Simulation summary

Calculations on monoclinic Ta6SiC3 (space group P21/m) with r2SCAN yield a density of 14.09 g/cm³, an energy above competing phases of 187 meV/atom, a cohesive energy of 8.04 eV/atom and a states at Fermi level of 0.37 per eV per atom.
With r2SCAN, we obtain for monoclinic Fe2Bi5O12 (space group C2/m) a density of 8.61 g/cm³, an energy above competing phases of 43 meV/atom, a cohesive energy of 4.15 eV/atom and a states at Fermi level of 0.20 per eV per atom.
Calculations on GeSe (space group Cmcm) with r2SCAN+rVV10 yield a density of 5.54 g/cm³, an energy above competing phases of 79 meV/atom and a cohesive energy of 3.54 eV/atom. Experiment gives GeSe (Pnma) a cohesive energy of 642 kJ/mol (heats of formation). Experiment gives GeSe (orthorhombic, Pnma) a density of 5.56 g/cm³.
With r2SCAN, we obtain for Li2Ni3Zn4 (space group P-3m1) a density of 6.89 g/cm³, an energy above competing phases of 18 meV/atom, a cohesive energy of 2.76 eV/atom and a states at Fermi level of 0.44 per eV per atom.
With r2SCAN, we obtain for tetragonal Zn4Au8Sr (space group I4/mmm) a density of 13.83 g/cm³, an energy above competing phases of -1 meV/atom, a cohesive energy of 3.03 eV/atom and a states at Fermi level of 0.27 per eV per atom.
Calculations on cubic BiLi (space group Fm-3m) with r2SCAN+rVV10 yield a density of 7.65 g/cm³, an energy above competing phases of 356 meV/atom, a cohesive energy of 2.15 eV/atom and a states at Fermi level of 0.61 per eV per atom. In the lab, BiLi (tetragonal, P4/mmm) shows a density of 7.43 g/cm³ (X-ray).
With r2SCAN+rVV10, we obtain for orthorhombic GaPr2 (space group Pnma) a density of 6.85 g/cm³, an energy above competing phases of 14 meV/atom and a states at Fermi level of 0.86 per eV per atom.
Calculations on tetragonal BiY2O2 (space group I4/mmm) with r2SCAN yield a density of 6.90 g/cm³, an energy above competing phases of -64 meV/atom and a states at Fermi level of 0.12 per eV per atom.
Calculations on monoclinic Al3Se2S2 (space group C2/m) with r2SCAN yield a density of 3.78 g/cm³, an energy above competing phases of 176 meV/atom, a cohesive energy of 4.01 eV/atom and a states at Fermi level of 0.20 per eV per atom.
Calculations on trigonal Zr3HfN4 (space group P-3m1) with r2SCAN yield a density of 8.80 g/cm³, an energy above competing phases of 0 meV/atom, a cohesive energy of 7.28 eV/atom and a states at Fermi level of 0.08 per eV per atom.
Calculations on α-MnSe (space group Fm-3m) with r2SCAN yield a density of 5.58 g/cm³, an energy above competing phases of 40 meV/atom and a cohesive energy of 3.78 eV/atom. When it is measured, the density is 5.45 g/cm³ and the cohesive energy is 697.9 kJ/mol, or 3.617 eV per atom (α, 0 K, mass spectrometry).
With r2SCAN, we obtain for hexagonal Zr5Hf3N8 (space group P-6m2) a density of 9.63 g/cm³, an energy above competing phases of 46 meV/atom, a cohesive energy of 7.28 eV/atom and a states at Fermi level of 0.14 per eV per atom.